First-principles data

crystal & space group & measured & theory & result \\
\hline
CuPSe$_{3}$Tl & P2$_{1}$/c & - & r2SCAN shifted to the HSE06 gap+SOC & n(0) 2.82; ε$_{∞}$ 7.96; n at 589 nm 3.21; optical anisotropy Δn in the long-wavelength limit 0.164; Δn(589 nm) 0.214; direct absorption onset at α = 1 μm⁻¹ 2.45 eV \\
K2NaTlF6 & Fm-3m & - & r2SCAN shifted to the HSE06 gap & n(0) 1.46; ε$_{∞}$ 2.13; n at 589 nm 1.47; Abbe value 59; direct absorption onset at α = 1 μm⁻¹ 6.43 eV; theoretical absorption onset energy minus bandgap 0.73 eV \\
TlAgBe2F6 & C2/c & - & r2SCAN shifted to the HSE06 gap & n(0) 1.60; ε$_{∞}$ 2.56; n at 589 nm 1.62; optical anisotropy Δn in the long-wavelength limit 0.066; Δn(589 nm) 0.075; Abbe value 41 \\
Cu$_{2}$HfSeTe$_{2}$ & C2/m & - & r2SCAN shifted to the HSE06 gap & n(0) 3.50; ε$_{∞}$ 12.3; n at 589 nm 3.94; optical anisotropy Δn in the long-wavelength limit 0.120; Δn(589 nm) 0.502; direct absorption onset at α = 1 μm⁻¹ 0.89 eV \\
Bi$_{2}$CaS$_{4}$ & R$\bar{3}$m & - & r2SCAN+rVV10 shifted to the HSE06 gap & n(0) 2.98; ε$_{∞}$ 8.86; n at 589 nm 3.38; optical anisotropy Δn in the long-wavelength limit 0.189; Δn(589 nm) 0.290; direct absorption onset at α = 1 μm⁻¹ 2.24 eV \\
Bi2(SO4)3 & P21/c & - & r2SCAN shifted to the HSE06 gap+SOC & n(0) 1.80; ε$_{∞}$ 3.24; n at 589 nm 1.84; optical anisotropy Δn in the long-wavelength limit 0.020; Δn(589 nm) 0.024; Abbe value 28 \\
CuC$_{12}$N$_{4}$H$_{8}$Br$_{2}$ & P$\bar{1}$ & - & r2SCAN+rVV10 shifted to the HSE06 gap & n(0) 1.87; ε$_{∞}$ 3.48; n at 589 nm 1.92; optical anisotropy Δn in the long-wavelength limit 0.360; Δn(589 nm) 0.386; Abbe value 20 \\
CaC2 & I4/mmm & refractive index = 1.75 (tetragonal, at 589 nm, 298 K), size of the birefringence = 0.05 (at 589 nm) & r2SCAN shifted to the HSE06 gap & n(0) 1.93; ε$_{∞}$ 3.74; n at 589 nm 1.99; optical anisotropy Δn in the long-wavelength limit 0.310; Δn(589 nm) 0.356; Abbe value 23 \\
hafnium oxide & C2/m & HfO2 (phase not stated): refractive index = 1.95 (infrared), electronic permittivity = 4 (refractive index squared) & r2SCAN shifted to the HSE06 gap & n(0) 1.90; ε$_{∞}$ 3.61; n at 589 nm 1.93; optical anisotropy Δn in the long-wavelength limit 0.062; Δn(589 nm) 0.065; Abbe value 47 \\
TlYCo2Cl8 & R-3 & - & r2SCAN+U+rVV10 shifted to the HSE06 gap & n(0) 1.83; ε$_{∞}$ 3.35; n at 589 nm 1.87; optical anisotropy Δn in the long-wavelength limit 0.015; Δn(589 nm) 0.018; Abbe value 32 \\
AgBiCaSe$_{3}$ & P2$_{1}$/m & - & r2SCAN shifted to the HSE06 gap+SOC & n(0) 3.32; ε$_{∞}$ 11.0; n at 589 nm 4.09; optical anisotropy Δn in the long-wavelength limit 0.240; Δn(589 nm) 0.477; direct absorption onset at α = 1 μm⁻¹ 1.34 eV \\
CrFLiO$_{3}$ & C2/m & - & r2SCAN shifted to the HSE06 gap & n(0) 1.87; ε$_{∞}$ 3.48; n at 589 nm 1.93; optical anisotropy Δn in the long-wavelength limit 0.301; Δn(589 nm) 0.342; Abbe value 19 \\